Within WC, the (110) surface of V4W3Cr (space group P4/mmm) (6.4 Å film) is found to have an electronic density of states near the Fermi level (within about 0.2 eV) of 1.143 states/eV per atom.

CaLaAgTe3 (space group P21/m) was studied in DFT (PBEsol), where its ΔE_f equals -1.23 eV/atom.

The (100) face of La₂Sc₂BiSb (lanthanum scandium bismuth antimonide) (space group I4mm) (4.5 Å slab) was studied in DFT (PBEsol), where its E_surf equals 1.06 J/m^2.

A neutral As-on-Al antisite (site 2 of 2) in InAl2BAs4 (space group R3m) (32-atom cell) was studied in HISS, where its calculated ε(lowest unoccupied) − ε(highest occupied) equals 0.000 eV.

Within DFT (r2SCAN), the (010) face of AgZnInTe₃ (silver zinc indium telluride) (space group Cm) (4.5 Å slab) is found to have an E_vac − E_CBM of 3.58 eV.

Within DFT (r2SCAN), CsNaPb2Br6 (space group R3) is found to have a unit cell dimension a of 7.953 Å and a unit-cell edge length c of 20.88 Å.

Within HISS, a neutral N interstitial in LaY₃Te₄ (lanthanum yttrium telluride) (space group Cmmm) (cell size N_atoms = 48) is found to have an electronic density of states near the Fermi level (within about 0.4 eV) of 0.473 states/eV per atom.

intermetallic Sr₂MgZnBi₄ (100) (space group I4̄m2) (6.8 Å slab) was studied in DFT (PBEsol), where its E_surf equals 0.68 J/m^2.

ScZrP₂ (scandium zirconium phosphide) (space group P4/mmm) was studied in PET-OMAD-S (machine-learned potential), where its ΔE_f equals -1.53 eV/atom.

Br substituting for S in 3R-LiTiS2 (space group R-3m) (5.56% Br) was studied in DFT (r2SCAN), where its electronic density of states near the Fermi level (within about 0.4 eV) equals 0.473 states/eV per atom.

Within MACE-MPA-0 (machine-learned potential), neutral antisite Cu on the Se sublattice (next to 2 Cu and 2 Pd) in PdCu₂Se₄ (palladium copper selenide) (space group Imma) (28-atom supercell, elemental reference states) is found to have a formation energy of 1.40 eV.

Li₂In₂STe₃ (space group C2) was studied in r2SCAN+rVV10+SOC, where its calculated largest energy gap near the Fermi level equals 1.700 eV and its calculated ε(lowest unoccupied) − ε(highest occupied) equals 1.700 eV.

An Ag atom occupying a Ni lattice site (next to 3 Ge, 3 Ni, 1 Pt and 3 Si) in Pt₃Ni₅Ge₃Si₅ (space group Cm) (substituted fraction x = 1/10) was studied in MACE-MPA-0 (machine-learned potential), where its substitutional energy equals 2.23 eV.

Sr₃GeO (space group Imma) was studied in DFT (r2SCAN), where its hole effective mass (harmonic mean over directions) equals 0.131 m₀.

Within DFT-LDA, ScInO (scandium indium oxide) (space group R3̄m) is found to have a calculated bandgap energy of 0.00 eV.

Within DFT (PBEsol), intermetallic LaYAgAl (110) (space group P4mm) (7.6 Å slab) is found to have a WF of 3.24 eV.

Within r2SCAN+rVV10, a neutral Mn vacancy in Cs2MnF2Cl4 (space group I4/mmm) (36-atom cell) is found to have a net spin magnetic moment per cell of 13 μ_B and a maximum local spin moment of 2.675 μ_B.

A neutral As monovacancy (site 1 of 3) in In₃Al₂As₅ (indium aluminum arsenide) (space group C2/m) (cell size N_atoms = 30) was studied in r2SCAN+rVV10, where its electronic density of states near the Fermi level (within about 0.4 eV) equals 0.309 states/eV per atom.

Within TASK, SrLaO₄ (strontium lanthanum oxide) (space group Cm) is found to have an electronic density of states near the Fermi level (within about 0.2 eV) of 1.215 states/eV per atom.

wurtzite-stannite Cu2ZnGeS4 (space group Pmn21) was studied in hybrid DFT (HSE06), where its calculated bandgap energy equals 1.91 eV. Experiment gives Cu2ZnGeS4 (Pmn21) a band gap of 2.0 eV (orthorhombic).

A C atom occupying a N lattice site (next to 1 Al) in In₃AlN₃P (space group P3m1) (substituted fraction x = 1/12) was studied in r2SCAN+D4, where its substitutional energy equals 2.44 eV.

Within mBEEF, intermetallic Ti₄Al (100) (space group Imma) (8.8 Å slab) is found to have an electronic density of states near the Fermi level (within about 0.2 eV) of 1.573 states/eV per atom.

Ag substituting for Cu in YCuF6 (space group R-3) (1 in 4) was studied in DFT (r2SCAN), where its maximum local spin moment equals 1.268 μ_B.

A Hg atom occupying an Al lattice site (13-fold site) in intermetallic Ti₆Ir₇Al₁₆ (space group Fm3̄m) (substituted fraction x = 1/16) was studied in AM05 (remark: doubtful: it includes the strain energy of another functional's geometry), where its substitutional energy equals 2.13 eV.

Cd₆Te₄SSe (space group Cm) was studied in Stillinger-Weber (force field), where its K_0 equals 46 GPa.

AgBiF4 (space group I41md) was studied in hybrid DFT (HSE06) (remark: doubtful: it includes the strain energy of another functional's geometry), where its ΔE_f equals -1.97 eV/atom.

A Ge atom occupying a Ga lattice site (site 2 of 8) in Ga₈Se₅S₃ (space group P3m1) (substituted fraction x = 1/24) was studied in r2SCAN+D3(BJ), where its substitutional energy equals 2.08 eV.

Within MACE-MPA-0 (machine-learned potential), CoPtSi (space group F-43m) is found to have a G_VRH of 64.76 GPa, an E_VRH of 173.6 GPa, an elastic stiffness constant C11 of 289.6 GPa, an elastic stiffness constant C12 of 127.4 GPa, an elastic stiffness constant C44 of 55.69 GPa and an isotropic Poisson ratio (VRH) of 0.341.

Zr2VCoCu2 (space group C2/m) was studied in DFT (r2SCAN), where its electronic density of states near the Fermi level (within about 0.4 eV) equals 0.997 states/eV per atom, its G_VRH equals 62.29 GPa, its E_VRH equals 164.9 GPa, its mixing enthalpy with respect to R3̄m Zr₂VCo₃ and R3̄m Zr₂VCu₃ equals 42.44 meV per atom, its isotropic Poisson ratio (VRH) equals 0.324 and its longitudinal wave velocity of the polycrystalline aggregate equals 5.539 km s⁻¹.

Within DFT (PBEsol), intermetallic FePt₂Au (112̄0) (space group R3̄m) (4.1 Å slab) is found to have an E_surf of 2.07 J/m^2.

The (110) surface of Y2PtAg (space group P4/mmm) (7.4 Å film) was studied in HSEsol, where its WF equals 3.23 eV.

intermetallic SrMgPd₂ (112̄0) (space group R3̄m) (4.5 Å slab) was studied in vdW-DF-C09, where its WF equals 3.30 eV.